First-principles data

| Crystal | Case | Functional | Remark | Bader charge on H [e] |
|---|---|---|---|---|
| O vacancy filled by one H in amorphous InGaZnO$_4$ | charge 0, H coordinated by Zn at 1.71 Å and In at 1.91 Å, nearest-neighbour O of H at 2.50 Å | r2SCAN meta-GGA | a learned potential made the glass | -0.46 |